DFT results

Bi2Sc3Se in #12, point defect Pb_Bi (site 2 of 3), 1 out of 12 by r2SCAN meta-GGA => unit cell dimension a 7.140 Å, cell length b 12.34 Å, c 7.163 Å, ⟨d_NN⟩ (dopant site, 6-fold coordination) 2.901 Å, relative variation of the volume per atom -0.127 %
Ca2Pt4NiGe3 in P-4m2, neutral Ca vacancy, 30-atom cell, from the pure elements by OFR2 (remark: doubtful: it includes the strain energy of another functional's geometry) => formation enthalpy 3.5 eV
(010) In4Au5Co surface in #8, 8.8 Å thick by DFT (PBEsol) => average DOS within approximately ±0.2 eV of the Fermi level 0.595 states/eV per atom, spin polarisation in the vicinity of the Fermi level -29.28 %, maximum site-projected spin moment 1.165 μB
(11-20) ScNa2O6I surface in #148, 5.5 Å thick by r2SCAN meta-GGA => mean nearest-neighbour distance 1.906 Å, height difference between the highest and lowest nuclei in the film 4.981 Å, shortest nearest-neighbor distance 1.797 Å
(100) IrMg2Ca surface in #63, 10.6 Å thick by r2SCAN meta-GGA (remark: doubtful) => average DOS within approximately ±0.2 eV of the Fermi level 0.480 states/eV per atom
Gd2Sn2O7 in Fd-3m, V substituting for Sn, 1 in 8 by r2SCAN meta-GGA => net spin magnetization integrated over the cell 57 μB, maximum site-projected spin moment 6.751 μB
MnAg2F6 in #12, point defect Hg_Ag, 1 out of 6 by DD-r2SCANH (remark: doubtful) => computed widest band gap in the vicinity of the Fermi level 2.348 eV
(11-20) Mo4W3Ta2 surface in #164, 8.9 Å thick by r2SCAN meta-GGA => mean nearest-neighbour distance 2.667 Å, height difference between the highest and lowest nuclei in the film 6.720 Å, shortest nearest-neighbor distance 2.623 Å